Simulation summary

[rev-vdW-DF2] HfMoGa6 (P4/mmm), neutral Ga antisite on the Mo site, supercell of 32 atoms: density of states within about 0.4 eV of the Fermi level = 0.364 states/eV per atom
[HSEsol] D024 TiPt3 (P63/mmc), (0001) surface, 4.5 Å film (remark: doubtful: it includes the strain energy of another functional's geometry): surface energy = 2.2 J/m²
[rev-vdW-DF2] Ba9In4N (P-1), neutral Ba antisite on the In site, supercell of 28 atoms: density of states within about 0.4 eV of the Fermi level = 0.944 states/eV per atom
[SCAN+rVV10] PdNi2P (Cmcm), (001) facet, 6.5 Å thick film (remark: doubtful: it includes the strain energy of another functional's geometry): surface energy = 2.3 J/m²
[r2SCAN+D3(BJ)-ATM+SOC] BaPtBi (P-6m2), neutral vacant Pt site, supercell size: 24 atoms, reference: pure elements (remark: doubtful: it includes the strain energy of another functional's geometry): formation energy = 0.4 eV
[PET-OMat-S (machine-learned potential)] Zn6SeTe5 (Cm), neutral Se-on-Te antisite (site 4 of 5), 36-atom cell, from the pure elements: formation energy = -0.4 eV
[HSE06+D3] Ga2SeS (Pmn21), sheet, 1 layer: theoretical band gap = 3.1 eV
[HSE06 hybrid DFT] CuPtF6 (P-1), Ga substituting for Cu (site 1 of 2), 1 in 6 (remark: doubtful: the k-mesh, or the interpolation on it, may be too coarse): theoretical gap between filled and empty levels = 0.172 eV
[DFT (PBEsol)] PdIn2 (Fddd), (100) surface, 8.2 Å film: work function = 4.1 eV
[PET-OMat-S (machine-learned potential)] Tm2Au2In (P4/mbm): formation energy = -0.8 eV per atom
[PBEsol+DMFT] Pt6Pd2Cu (P-6m2): largest lasting moment of a d shell in the paramagnet = 0.088 μB, largest instantaneous moment of a d shell = 0.743 μB
[HSE06 hybrid DFT] BaIrAl4 (Pmma): formation energy = -0.6 eV per atom
[HSE06 hybrid DFT] strontium carbonate (P2_1/m), (010) facet, 10.1 Å thick film: theoretical band gap = 5.7 eV
[HSEsol] InBiSe2 (R3m), (11-20) facet, 8.4 Å thick film: theoretical band gap = 1.7 eV
[optB88-vdW] CaScCuSe3 (P21/m) (remark: doubtful: it includes the strain energy of another functional's geometry): formation energy = -1.6 eV per atom
[r2SCAN meta-GGA] Heusler HfNi2Al, (110) facet, 8.5 Å thick film (remark: doubtful: it includes the strain energy of another functional's geometry): surface energy = 1.9 J/m²
[DFT-LDA] Ta2Nb2Ir5 (Immm) (remark: doubtful: it includes the strain energy of another functional's geometry): formation energy = -0.5 eV per atom
[DFT (PBEsol)] molybdenum iron boride (P4/mbm), Ru dopant on a Fe site, site fraction 1/6: lattice constant a = 5.732 Å, lattice constant c = 3.144 Å, mean distance from the doped site to its 4 nearest neighbours = 2.307 Å, change in volume per atom = 1.255 %
[HSE06 hybrid DFT] cuprous oxide (P4_32_12), (101) facet, 3.5 Å thick film: density of states within about 0.2 eV of the Fermi level = 0.436 states/eV per atom
[DFT-LDA] In2AsSb (P4/nmm), N dopant on an As site, site fraction 1/8: density of states within about 0.4 eV of the Fermi level = 0.370 states/eV per atom
[rVV10] Pd5Sn7 (I4mm): density of states within about 0.4 eV of the Fermi level = 0.386 states/eV per atom
[PET-MAD-S 1.6 (machine-learned potential)] Ga2PBi (I-42d), (110) facet, 10.4 Å thick film: surface energy = 0.5 J/m²
[HISS+SOC] Na2TlPS4 (I-42m), (100) facet, 10.6 Å thick film: theoretical smallest direct gap = 3.398 eV
[mBEEF] La5Se4S (I4/mmm), (110) facet, 9.0 Å thick film (remark: doubtful): density of states within about 0.2 eV of the Fermi level = 0.408 states/eV per atom
[PET-MAD-S 1.6 (machine-learned potential)] Sc3TiIr4 (P4/mmm) (remark: without LO-TO splitting): highest zone-center phonon frequency = 346 cm⁻¹
[r2SCAN meta-GGA] Pd5Ag7 (C2/m), (100) facet, 19.3 Å thick film: density of states within about 0.2 eV of the Fermi level = 0.351 states/eV per atom
[HSE06 hybrid DFT] PtSn4-type IrSn4, (010) facet, 11.5 Å thick film: density of states within about 0.2 eV of the Fermi level = 0.382 states/eV per atom
[MACE-MPA-0 (machine-learned potential)] NiBiTe (Pmn2_1), (100) facet, 11.9 Å thick film: surface energy = 0.6 J/m²
[SG4] CsRb4I5 (R-3m), (11-20) facet, 10.4 Å thick film: ionization potential = 5.1 eV
[WC] MnCo3Al4 (P4/mmm), (110) facet, 6.0 Å thick film (remark: doubtful: it includes the strain energy of another functional's geometry): surface energy = 2.4 J/m²
[BEEF-vdW] Pb5SSe4 (I4/m), Sb dopant on a Pb site (next to 2 S and 4 Se), site fraction 1/15 (remark: doubtful: it includes the strain energy of another functional's geometry): substitution energy = 1.4 eV
[HSE12s] VW4Si3 (I4/mcm), (100) surface, 9.6 Å film: density of states within about 0.2 eV of the Fermi level = 0.551 states/eV per atom